{"compound": "amorphous ternary oxide containing indium and zinc in a mole ratio of 5 to 1", "system": "O atom (bonded to 2 In and 1 Zn; 3.63 Å from the defect) at an O vacancy holding two H (charge 0; as two H on metals; the missing O was bonded to 3 In; nearest metals In at 2.0 Å, In at 2.3 Å, In at 2.5 Å, Zn at 2.9 Å and In at 3.4 Å)", "method": "r2SCAN", "remark": "such values missed their lab check; a learned potential made the glass", "C_Q(¹⁷O) [MHz]": 3.54, "electric field gradient asymmetry parameter": 0.11}
{"compound": "splitting of RuCl2(CO)3* into RuCl2(CO)2* and CO* on the aluminum-terminated (100) face of RuAl already carrying 3.7 adsorbed chlorine atoms per square nanometer", "system": "in-plane cell area 1.07 nm²", "method": "harmonic transition-state theory on RPBE//rev-vdW-DF2", "remark": "the search may have missed a lower arrangement of the layer; may be too fast, as any rise to the separated fragments isn't counted", "base-10 logarithm of the forward reaction rate constant in s⁻¹ at 200 °C": -2.0, "base-10 logarithm of the forward reaction rate constant in s⁻¹ at 300 °C": 0.4, "base-10 logarithm of the forward reaction rate constant in s⁻¹ at 400 °C": 2.1, "log10(sr) at 300 °C, with sr the reactive sticking coefficient without blocking by the layer": -0.1}
{"compound": "amorphous In-Ga-Zn-O (In:Ga:Zn = 1:2:1)", "system": "Ga atom (bonded to 4 O; 3.49 Å from the defect) at an O vacancy with two H 2.2 and 4.7 Å away (charge +2; as one H on metal and a hydroxyl; the missing O was bonded to 2 In, 1 Ga and 1 Zn; the metals nearest to the vacant site are Zn at 2.0 Å, Ga at 2.1 Å, In at 2.5 Å, In at 2.9 Å and Ga at 3.2 Å)", "method": "r2SCAN", "remark": "such values missed their lab check; a learned potential made the glass", "gallium-71 quadrupolar coupling C_Q [MHz]": 12.8, "electric field gradient asymmetry parameter": 0.75}
{"compound": "hafnium silicate", "space_group": "No. 141", "system": "titanium in an interstitial position, at the chemical-potential limit giving the lowest formation energy, Δμ(Ti) = -1.25 eV (elemental reference)", "method": "r2SCAN with HSE06 band edges", "remark": "a lower state may be missing; not checked against measurements", "energy of formation for net charge +2 with the electron chemical potential at the VBM [eV]": -3.80, "energy of formation for net charge +1 with the electron chemical potential at the VBM [eV]": 0.95, "energy of formation for net charge 0 with the electron chemical potential at the VBM [eV]": 6.58, "energy of formation for net charge -1 with the electron chemical potential at the VBM [eV]": 11.88, "energy of formation for net charge -2 with the electron chemical potential at the VBM [eV]": 17.63, "energy of formation for net charge -3 with the electron chemical potential at the VBM [eV]": 24.92}
{"compound": "zinc-blende BP", "space_group": "F-43m", "system": "interstitial Ta, charge +1, no free-carrier scattering", "method": "HSE06 (partly with r2SCAN force constants) + T-matrix and Boltzmann transport", "remark": "the same calculation in r2SCAN missed its lab check on dopants that give free carriers; rough, as it's largely extrapolated to long waves; from a small supercell, whose images affect the defect strongly", "κL at 300 K with 1 × 10²¹ defects/cm³ [W/(m K)]": 20.8}
{"compound": "Zn", "space_group": "P63/mmc", "system": "cleavage on the (11-20) plane, cut between atomic planes 1.30 Å apart", "method": "PBEsol on rescaled r2SCAN geometries", "remark": "not checked against measurements", "ideal work of separation W_sep to create two unrelaxed surfaces [J m-2]": 2.63, "ideal cleavage strength (rigid separation, estimated at the opening where the r2SCAN stress peaks) [GPa]": 15.9}
{"compound": "aqueous oxidation of the Ge-Ge bond of GeH3-GeH3 (a cluster model of germanium) by H2O2 with NH3", "system": "3 extra explicit H2O, preassociated etchant at 1 mol/L, concerted oxidation", "method": "ωB97M-V/SMD//B3LYP-D4", "remark": "this method missed its lab check; ωB97M-V's barriers for Ge and SiGe are far above those from measured etch rates", "Gibbs free energy of activation ΔG‡ at 25 °C for the greatest climb from the reactants or any previously reached minimum [kJ mol⁻¹]": 147.1, "per-bond log10 TST rate (rate in s⁻¹) for 1 M preassociated etchant at T = 25 °C": -13.0}
{"compound": "Ga–N bond cleavage in GaCl2(H2O)-NH2 (a cluster model of GaN) by HCl in aqueous solution", "system": "3 extra explicit H2O, [preassociated etchant] = 1 M, via initial coordination of the entering group to the metal", "method": "PBE0-D3(BJ)/SMD//B3LYP-D4", "remark": "this method missed its lab check; the metal has fewer neighbors than in many solids, so may react far more easily than its film; the metal may hold too few waters; ωB97M-V's barriers on metals are below measured ones", "Gibbs free energy of activation ΔG‡ at 25 °C for the greatest climb from the reactants or any previously reached minimum [kJ mol⁻¹]": 45.2, "per-bond log10 TST rate (rate in s⁻¹) for 1 M preassociated etchant at T = 25 °C": 4.9}
{"compound": "amorphous In-Ga-Zn-O (In:Ga:Zn = 4:1:1)", "system": "In atom (neighbours O at 2.07, 2.11, 2.22, 2.22, 2.26 and 2.30 Å; nearest metal Ga at 3.06 Å; 2.69 Å from the defect) at interstitial H (charge +1; as a hydroxyl; nearest metals In at 2.4 Å, In at 2.6 Å, In at 2.7 Å, Ga at 2.8 Å and Ga at 2.8 Å)", "method": "r2SCAN", "remark": "not checked against measurements; a learned potential made the glass; includes a lasting rearrangement of the glass; without the cell's charged background, about 0.2 eV higher per unit of positive charge; with the core hole its sign may differ", "initial-state In 1s core-level binding energy shift relative to the In average in the defect-free film [eV]": 0.19, "In 1s BE shift (initial state only, same atom, defective minus pristine) [eV]": 0.51}
{"compound": "hydroxylated monoclinic HfO2(-111), with 2.3 terminal OH and 2.3 bridging OH per nm²", "system": "Cr atom (bonded to 6 C) of intact adsorbed Cr(CO)6, coverage 0.76 per nm²", "method": "r2SCAN ΔSCF on r2SCAN+rVV10 geometries", "remark": "its lab check passed, but had no case like this; its calibration, in a metal, may not carry over; a bond of the surface opens; less sure for a transition metal in a compound", "binding energy Eb of the chromium 2p3/2 level with respect to the vacuum level of the surface without adsorbates (calibrated to one measured line) [eV]": 579.93}
{"compound": "cubic scandia", "system": "arsenic-for-oxygen substitution", "method": "r2SCAN", "N_unpaired (q = +7)": 0.0}
{"compound": "aq. reaction forming TiF2Cl(OH) plus Ti(OH)4 from HCl plus Ti(OH)3(OTiF2(OH))", "system": "in pure water, 1 M undissociated molecules, continuum solvation only", "method": "ωB97M-V/SMD//B3LYP-D4", "remark": "checked against only a few measurements", "ΔG_rxn at 25 °C [kJ mol⁻¹]": -0.9, "reaction electronic energy [kJ mol⁻¹]": 14.8}